When Si3Ge (P-4m2) with N on 2.08% of the Ge sites (2.5×10²⁰ cm⁻³) (ordered alloy, periodic array of neutral dopants, at the undoped r2SCAN lattice, site symmetry m, no spin-orbit coupling) is calculated with LAK on r²SCAN geometries (remark: not checked against measurements; another form is close in energy, and other methods may prefer it; other states lie between the host-like edges), the calculated ΔEg on doping (host-like band edges) is -0.022 eV.